Computed values

Within GGA-PBEsol, TiNbTaN3 (No. 8) is found to have a mean distance between the tantalum site and the 6 closest atoms of 2.184 Å.
Within r2SCAN+D3(BJ), Mg2Ta2IBr7 (No. 8) is found to have a mean distance between the tantalum site and the 6 closest atoms of 2.692 Å.